DFT-r2SCAN gives a freestanding (110) thin film (t = 1.05 nm) of RuAl (space group Pm-3m, No. 221) (5 atomic layers, with 7.9 Cl atoms/nm² adsorbed in an ordered layer on the top face, 300 K, current along [001]) (remark: not checked against measurements; magnetic here, unlike the bulk, perhaps spuriously; functionals differ widely on its moments; the adsorbed atoms are so close that they probably repel and overlap) a width-normalized ballistic conductance at ΔEF = -0.2 eV of 17.1 G₀/nm, a width-normalized ballistic conductance at ΔEF = -0.1 eV of 16.2 G₀/nm, a width-normalized ballistic conductance at ΔEF = +0.1 eV of 13.3 G₀/nm and a width-normalized ballistic conductance at ΔEF = +0.2 eV of 11.3 G₀/nm.